Crystal, Space group, System, Functional, Remark, Result
rock-salt lanthanum monoselenide, No. 225, "neutral interstitial N atom, 32-atom host supercell", rev-vdW-DF2, -, DOS within ~0.4 eV of EF 0.439 states/eV per atom
Si2GeC, No. 115, -, PBE, -, DOS within ~0.4 eV of EF 0.142 states/eV per atom
magnesium aluminum antimonide Mg4AlSb, No. 166, "Mg-site Li (10-fold site), 1 in every 16 substituted", PBE, -, DOS within ~0.4 eV of EF 0.230 states/eV per atom
HfZr2CN2, No. 156, "neutral Hf-on-Zr antisite defect (next to 6 N), 24-atom host supercell", PBE, -, DOS within ~0.4 eV of EF 0.296 states/eV per atom
rock-salt titanium mononitride, -, "neutral interstitial O atom, 32-atom host supercell", PBE, -, DOS within ~0.4 eV of EF 0.430 states/eV per atom
chromium disilicide, No. 139, "neutral interstitial H atom, 27-atom host supercell", r2SCAN, -, DOS within ~0.4 eV of EF 0.131 states/eV per atom
niobium tungsten sulfide NbWS4, No. 187, "Nb-site Sc, doped with 25% scandium", r2SCAN, "doubtful: the average over energy may be far from the value at the Fermi level itself, and can even change the other way", DOS within ~0.4 eV of EF 0.231 states/eV per atom
W-Co-Al compound W2CoAl5, No. 123, "Al-site Cd (next to 8 Al and 4 W), 1 in every 20 substituted", PBEsol, -, DOS within ~0.4 eV of EF 0.505 states/eV per atom; spin polarisation in the vicinity of the Fermi level -39.32 %; M_tot per cell 7.209 μ_B; highest spin moment of any atom 1.329 μ_B
Fe-Co-Pt-Ni compound Fe6Co2PtNi3, No. 38, "Fe-site Ru (site 2 of 3), doped with 8.33% ruthenium", LDA, -, DOS within ~0.4 eV of EF 1.210 states/eV per atom; spin polarisation in the vicinity of the Fermi level -4.39 %; M_tot per cell 35.76 μ_B; highest spin moment of any atom 2.539 μ_B
SbIn2As3, P-6m2, "neutral Sb-on-As antisite (next to 3 In and 3 Sb), 24-atom cell", WC, -, DOS within ~0.4 eV of EF 0.387 states/eV per atom
barium tantalum titanium oxide Ba3TaTi2O9, No. 65, -, PBE, -, DOS within ~0.4 eV of EF 0.190 states/eV per atom
SrCo2As2, I4/mmm, "neutral Co vacancy, 25-atom cell", PBE, -, DOS within ~0.4 eV of EF 0.700 states/eV per atom; spin polarisation in the vicinity of the Fermi level 12.52 %; M_tot per cell 3.75 μ_B; highest spin moment of any atom 0.653 μ_B